Simulation summary

compound	space group	case	method	remark	DOS near E$_{F}$ (about ±0.2 eV) [states/eV per atom]
Al$_{3}$CuPd$_{2}$	No. 164	(11-20) slab, 8.5 Å film	GGA-PBEsol	-	0.370
In$_{2}$Pd$_{8}$Zn	-	film, in (110) orientation,, about 12 Å thick (on the ordered crystal's own axes), with Tl for the outermost In	HSE	-	0.292
SrMgCu2Zn2	P-3m1	(11-20) surface, 4.3 Å film	HSE	doubtful	0.505
ClZr	No. 164	two-dimensional (2D) nanosheet, 3 layers	HSE03	-	0.510
GeSc$_{3}$Te$_{2}$	No. 70	(010) slab, 8.5 Å film	HISS	-	0.307
Ga$_{6}$Ir$_{4}$Y	No. 121	(001) slab, 13.8 Å film	GGA-PBEsol	-	0.564
Y3PtZn2	P-3m1	(11-20) surface, 9.8 Å film	DFT-LDA	-	0.731
AgAlLa$_{4}$Zn$_{2}$	No. 166	(10-10) slab, 4.6 Å film	HSE	-	0.926
In3Se4	R-3m	sheet, 2 layers	HSE06+D3(BJ)	-	0.141
Mo$_{10}$Ta	No. 12	(100) slab, 5.6 Å film	r²SCAN+SOC	-	1.053
TiAuZn2	-	(110) film, about 9 Å thick, with Mg for the outermost Zn	vdW-DF2	-	0.631
CGaZr$_{2}$	No. 160	(11-20) slab, 8.2 Å film	r²SCAN	-	0.571
GeIrSr$_{2}$	No. 38	(010) slab, 11.8 Å film	BLYP	-	0.703
PtCu2	P-3m1	(10-10) surface, 11.6 Å film	HSE12s	-	0.306
La2AgAs	Cmcm	(001) surface, 8.8 Å film	HSE	-	0.527
BaGa$_{4}$Ir$_{2}$Pd	No. 166	(11-20) slab, 8.5 Å film	GGA-PBEsol	doubtful	0.511